Simulation summary

Task: estimate the HSE06 hybrid DFT result for the W-vacancy pair (WHf–VO) in m-hafnium(IV) oxide (charge -2, spin 1, on the O site with 3 Hf at a mean 2.08 Å, about C1 symmetry, nucleus: O with 2 Hf at 2.03 to 2.14 Å and 1 W at 2.06 Å, 2.06 Å from the atom with the most spin) (remark: the ground state is unsure).
Answer: principal ¹⁷O hyperfine value (smallest in size) -1.06 MHz, principal ¹⁷O hyperfine value (middle in size) -4.79 MHz, principal ¹⁷O hyperfine value (largest in size) 6.74 MHz and core-polarization part of the isotropic ¹⁷O hyperfine coupling 3.38 MHz